Calculated properties

When NbMoO5 [Amm2, orthorhombic] (at 2 GPa) is calculated with HSEsol, the calculated band gap is 0.00 eV.